Simulation summary

| Formula | Space group | System | Method | Remark | Result | measured |
|---|---|---|---|---|---|---|
| trigonal RbLiPtF₆ | #149 | - | DFT-LDA | - | calculated lowest direct band-gap energy E_dir 2.965 eV | - |
| trigonal ZrAs₂O₆F₂ | #164 | [0001] axis strained uniaxially by +2.4% | GW (G₀W₀@HSE06) | - | calculated lowest direct band-gap energy E_dir 7.478 eV | - |
| cubic Pb₇SnTe₈ | #225 | - | evGW@r²SCAN | - | calculated lowest direct band-gap energy E_dir 0.620 eV | - |
| Mg2RuH6 | Fm-3m | at 12 GPa | HSE06 hybrid DFT | - | calculated lowest direct band-gap energy E_dir 4.705 eV; reciprocal of the direction-averaged inverse hole effective mass 0.701 m_e | - |
| SrCaZr2O6 | P4/mmm | - | HSE06 hybrid DFT | - | calculated lowest direct band-gap energy E_dir 4.960 eV; median optical transition energy 9.755 eV | - |
| CdZn2STe2 | C222 | -1% biaxial strain in the (001) plane | HSE12 | - | calculated lowest direct band-gap energy E_dir 1.081 eV | - |
| monoclinic Ba₂SnO₂S₂ | #11 | - | GW (G₀W₀@r²SCAN) | - | calculated lowest direct band-gap energy E_dir 4.205 eV | - |
| monoclinic gallium(II) bromide | #12 | - | LDA (VWN) | - | calculated lowest direct band-gap energy E_dir 2.192 eV | - |
| SrLuF5 | Immm | on the lattice of SrScF5 | DFT (PBEsol) | - | calculated lowest direct band-gap energy E_dir 5.365 eV | - |
| orthorhombic C₃H₅N₃O₈ | #36 | 8 GPa | HISS | - | calculated lowest direct band-gap energy E_dir 6.353 eV; reciprocal of the direction-averaged inverse hole effective mass 4.324 m_e | - |
| tetragonal Mg₂HgZn₂Te₅ | #119 | - | evGW0@r²SCAN | - | calculated lowest direct band-gap energy E_dir 2.189 eV | - |
| monoclinic C₂H₆Zn | #14 | - | CAM-B3LYP | - | calculated lowest direct band-gap energy E_dir 8.693 eV | - |
| beta-acetonitrile (MeCN) | #36 | 2 GPa | DFT-LDA | - | calculated lowest direct band-gap energy E_dir 6.463 eV | - |
| tetragonal Mg₂STe | #122 | - | evGW0@PBEsol | - | calculated lowest direct band-gap energy E_dir 3.955 eV | - |
| 21H-silicon carbide | #156 | biaxially strained by -3% in the (0001) plane | HSE06 hybrid DFT | - | calculated lowest direct band-gap energy E_dir 3.671 eV | unstrained SiC (3C, F-43m): smallest direct gap = 6.0 eV (298 K) |
| rhombohedral AuTaBr₆ | #148 | 8 GPa | r2SCAN meta-GGA | - | calculated lowest direct band-gap energy E_dir 0.965 eV | - |
| monoclinic Ga₂AlPSe₃ | #8 | - | M06-2X | - | calculated lowest direct band-gap energy E_dir 4.394 eV | - |
| trigonal GeSc₄Se₇ | #164 | +2.25% strain along [112̄0], no Poisson relaxation | HSE06 hybrid DFT | - | calculated lowest direct band-gap energy E_dir 1.868 eV | - |
| monoclinic InGa₆P₄Sb₃ | #8 | [010] axis strained uniaxially by +1.5% | PBEsol+D3(BJ) | doubtful: the gap is so narrow that the bands may be crossed or inverted | calculated lowest direct band-gap energy E_dir 0.114 eV | - |
| monoclinic GaAl₃BN₅ | #8 | - | DFT (PBEsol) | - | calculated lowest direct band-gap energy E_dir 3.412 eV | - |
| monoclinic Ag₂ZnGa₂S₅ | #8 | biaxially strained by -1% in the (001) plane | r2SCAN meta-GGA | - | calculated lowest direct band-gap energy E_dir 1.025 eV | - |
| tetragonal Rb₂PbF₂I₄ | #139 | - | r²SCANh | - | calculated lowest direct band-gap energy E_dir 1.258 eV | - |
| orthorhombic Sr₂Ca₂SiGe | #74 | biaxially strained by -3% in the (001) plane | HSE06 hybrid DFT | - | calculated lowest direct band-gap energy E_dir 0.805 eV; energy relative to the unstrained structure 10.25 meV/atom; mean in-plane stress σ_∥ (positive = tensile) -1.784 GPa | - |
| SnSe | I4/m | +1.6% biaxial strain in the (001) plane | HSE06 hybrid DFT | - | calculated lowest direct band-gap energy E_dir 1.863 eV | unstrained SnSe (Pnma): smallest direct gap = 1.3 eV (bulk) |
| rhombohedral Mg₄Ge₃Se₅Te₂ | #160 | biaxially strained by -3% in the (0001) plane | mBEEF | - | calculated lowest direct band-gap energy E_dir 1.365 eV | - |
| Pb6SSeTe4 | Cm | -2% biaxial strain in the (100) plane | r2SCAN meta-GGA | - | calculated lowest direct band-gap energy E_dir 0.836 eV | - |
| trigonal ZrS₂O₆ | #164 | fixed ZrSe₂O₆ cell | HSE06+D3 | doubtful: it relaxed to a cell whose proportions differ from the given one's by over 8% | calculated lowest direct band-gap energy E_dir 4.562 eV | - |
| orthorhombic calcium orthostannate | #55 | - | DFT-LDA | - | calculated lowest direct band-gap energy E_dir 2.838 eV | band gap = 5.05 eV |
| monoclinic In₂AlPAs₂ | #6 | [001] axis strained uniaxially by +1% | HSE06 hybrid DFT | - | calculated lowest direct band-gap energy E_dir 1.016 eV | - |
| monoclinic C₁₀H₄Br₄N₂ | #9 | - | HSE06+D3(BJ) | doubtful: the cell isn't fully relaxed | calculated lowest direct band-gap energy E_dir 4.308 eV | - |
| monoclinic C₁₂F₈N₄S₂ | #12 | - | r²SCAN+D3(BJ) | - | calculated lowest direct band-gap energy E_dir 0.649 eV | - |
| H-type lanthanum disilicate | - | +1.5% strain along [010], no Poisson relaxation | HSE06 hybrid DFT | - | calculated lowest direct band-gap energy E_dir 6.792 eV | - |